DFT results

* reaction ZrCpCl2* + AlH3Cl* → ZrHCpCl2* + AlH2Cl* on Al-terminated D023-ZrAl3(110): RPBE//rev-vdW-DF2 (remark: this method puts whole depositions too far uphill) Δ_rE for separately adsorbed species -0.53 eV
* single adatom of Zr at a step of type A (square microfacet) on Rh(111): DFT (PBEsol) (remark: the same calculation in r2SCAN+rVV10 missed its lab check on barriers) terrace hopping barrier, upper terrace 0.295 eV, migration barrier along the step bottom, by hopping 0.391 eV, downhill hopping barrier across the step, from the upper edge 0.865 eV, E_ES (hopping), descent saddle relative to terrace saddle 0.905 eV, step-descent barrier by exchange, from the upper step edge 0.410 eV, Ehrlich–Schwoebel barrier for exchange (step-descent saddle energy minus terrace saddle energy) 0.450 eV
* carbon interstitial close to the amorphous Al2O3/amorphous InGaZn4O7 interface, 2.0 Å into the amorphous Al2O3 from interface 2, bonded to 1 Al + 2 O at charge +2, bonded to 2 Al + 1 O at charge 0, Fermi level at the VBM of amorphous InGaZn4O7, against graphite: r2SCAN meta-GGA (remark: one site in one model; includes a wider rearrangement of the stack; not converged with the cell's size; not checked against measurements) formation energy of the defect with charge q = +2 0.59 eV
* nitrogen substituting for oxygen together with added hydrogen near the amorphous HfO2/amorphous InGa3Zn2O8 interface, 2.3 Å deep in a-InGa3Zn2O8, measured from interface 1: HSE06 hybrid DFT (remark: one site in one model; includes a wider rearrangement of the stack; its depth differs with its charge; the passivant doesn't stay bonded at the defect; not checked against measurements) DFT reaction energy of passivation against H2 molecules, E_F at mid-gap in amorphous InGa3Zn2O8 (negative values exothermic) -1.60 eV
* amorphous InGaZnO_x (In/Ga/Zn molar ratio 3/1/1), In atom (with a share of the trapped electrons; neighbours O at 2.08, 2.14 and 2.17 Å; nearest metal In at 2.93 Å; 5.39 Å from the defect) at interstitial H (charge -1; as a hydroxyl; nearest metals Ga at 2.5 Å, In at 2.6 Å, In at 2.6 Å, Ga at 2.6 Å and In at 3.1 Å): LAK ΔSCF on r2SCAN geometries (remark: not checked against measurements; a learned potential made the glass; metals trap two of the electrons, and in HSE06 such forms are almost never as stable as charge +1; without the cell's charged background, about 0.2 eV higher per unit of positive charge) In 3d binding energy relative to the average for indium in the defect-free film -0.05 eV
* titanium monosilicide (TiSi) (#62), Cu_{Ti}: r2SCAN meta-GGA (remark: not checked against measurements) solution energy of Cu relative to bulk Cu and bulk Ti 3.11 eV
* amorphous InGaZnO_x (In/Ga/Zn molar ratio 2/3/1), In atom (with a share of the trapped electrons; neighbours O at 2.14, 2.17 and 2.30 Å; nearest metal Zn at 2.74 Å; 1.99 Å from the defect) at an O vacancy with one H 3.0 Å away (charge -1; as H on metal; the missing O was bonded to 2 Ga and 1 Zn; the metals nearest to the vacant site are Zn at 1.8 Å, In at 2.0 Å, In at 2.5 Å, Ga at 3.3 Å and Ga at 3.5 Å): r2SCAN meta-GGA (remark: not checked against measurements; a learned potential made the glass; metals trap two of the electrons, and in HSE06 such forms are almost never as stable as charge +1; includes a lasting rearrangement of the glass; without the cell's charged background, about 0.2 eV higher per unit of positive charge; with the core hole its sign may differ) In 1s XPS binding energy shift (initial-state approximation) referenced to the mean of all In sites in the defect-free film 0.15 eV, In 1s BE shift (initial state only, same atom, defective minus pristine) -0.20 eV
* amorphous In-Ga-Zn oxide (In:Ga:Zn = 4:1:1), Zn atom (bonded to 4 O at 1.95 to 2.14 Å), defect-free, quenched sample 6: r2SCAN meta-GGA (remark: such values missed their lab check; a learned potential made the glass) zinc-67 quadrupolar coupling C_Q 21.3 MHz, EFG asymmetry parameter η 0.25
* tantalum hemicarbide (Ta2C) (#164), La_{Ta}: optB86b-vdW on r2SCAN geometries (remark: not checked against measurements) solution energy of La relative to bulk La and bulk Ta 4.38 eV
* ferroelectric o-phase (Pca21) HfO2 (001) layer between two grounded Mo (110) contacts, 8 cation planes thick, bcc Mo strained to fit the film, abrupt single-domain model, polarization counted from cubic fluorite, with 1/2 O removed for each outermost cation at its top interface, polarized toward the top interface: RPBE on r2SCAN+rVV10 geometries (remark: not checked against measurements) out-of-plane electric field in the film (negative when opposite to the polarization) -4.0 MV/cm
* bilayer of α-In2Se3-type Ga2Te3 (fourfold side down) sliding from AbBcA BaAcB to AbBcA CbBaC stacking, stacking notation starts at the bottom, capitals mark anions: r2SCAN+rVV10 (remark: a layer's own planes slip at some shifts, so it may keep its form only by symmetry) cell parameter a (kept at the isolated-layer value) 4.093 angstrom
* reaction Ir(acac)(CO)2* + H* → Ir(CO)2* + Hacac* on Ir(211) precovered with 5.5 H per nm², 1.82 nm² cell, Hacac: acetylacetone (enol), acac: acetylacetonate: harmonic transition-state theory on r2SCAN+rVV10//rev-vdW-DF2 (remark: the same calculation in rev-vdW-DF2 missed its lab check on clean surfaces' barriers; an adsorbed state may be short-lived; the barrier may be too low, as DFT didn't follow the whole path; DFT didn't follow the whole path; may be too fast, as any rise to the separated fragments isn't counted) log₁₀(k_1/s⁻¹), forward step, per site with θ = 1 for each adsorbed reactant, T = 200 °C -1.1, log₁₀(k_1/s⁻¹), forward step, per site with θ = 1 for each adsorbed reactant, T = 300 °C 1.4, log₁₀(k_1/s⁻¹), forward step, per site with θ = 1 for each adsorbed reactant, T = 400 °C 3.2